DFT results

zinc-blende GaAs (space group F-43m), interstitial Mo, neutral | HSE06 (remark: from a small supercell, whose images affect the defect strongly) | distance between Mo and its 4 nearest Ga neighbours: 2.56 Å | force constant k of the Mo–Ga stretch (4 nearest Ga atoms): 4.9 eV/Å² | distance between Mo and its 6 nearest As neighbours: 2.85 Å | force constant k of the Mo–As stretch (6 nearest As atoms): 2.8 eV/Å²